First-principles data

formula & space group & system & functional & calculated lowest direct band-gap energy E$_{dir}$ [eV] & observed \\
\hline
rutile TiO$_2$ & P4$_2$/mnm & -3% equibiaxial strain in (001), other strain components zero & GW (G0W0@PBE) & 3.333 & unstrained TiO2 (rutile, P42/mnm): smallest direct gap = 3.2 eV \\